Calculated properties

We ran DD-r2SCANH on a neutral fluorine self-interstitial (F$_\text{i}$) in CdCs$_{2}$F$_{6}$Ni in Fm$\bar{3}$m (cell size N$_{atoms}$ = 30) (remark: not the ground state) and found that its calculated maximum bandgap in the neighbourhood of the Fermi energy is 4.629 eV, its calculated energy of the lowest unoccupied state relative to the highest occupied state is 2.723 eV, its total spin moment per cell is 7 Bohr magnetons and its max. atomic spin moment m$_{s}$ is 1.844 Bohr magnetons.

We ran PET-MAD-S 1.6 (machine-learned potential) on Hf$_{2}$In$_{4}$Zr in P4/mbm and found that its shear modulus (VRH average) is 45.15 GPa, its modulus of elasticity (Hill average) is 114.5 GPa, its c$_{11}$ is 161.2 GPa, its c$_{12}$ is 33.48 GPa, its c$_{13}$ is 49.40 GPa and its c$_{33}$ is 156.2 GPa.

We ran rVV10 on Mo3VSe4Te4 in P1 (remark: doubtful: it relaxed to a cell whose proportions differ from the given one's by over 8%) and found that its mean density of states in a window of roughly ±0.4 eV centred on E$_{F}$ is 0.463 states/eV per atom, its spin polarization P close to the Fermi level is -5.94 % and its max. atomic spin moment m$_{s}$ is 0.435 Bohr magnetons.

We ran TASK on a PbSSnTe(010) slab in P2$_{1}$/m (d$_{slab}$ = 4.3 Å) and found that its IP is 4.82 eV.